DFT results

When one NO molecule in glassy As2Se3 (at one cell's bottleneck, centred 1.89 Å from the nearest atom of the undisturbed glass, closest contact N to As 2.17 Å) is calculated with r2SCAN+rVV10 (remark: not checked against measurements; a learned potential made the glass; the search can miss sites where the gas takes an electron or reacts; what the saddle joins is unconfirmed; the gas is partly an ion, which semilocal DFT favours), the barrier to permeation (highest point of the easiest path through the glass, relative to the free gas) is 0.51 eV, the barrier to diffusion (highest point of the easiest path through the glass, relative to the lowest site) is 0.86 eV and the zero-point correction to the barrier to permeation is 0.03 eV.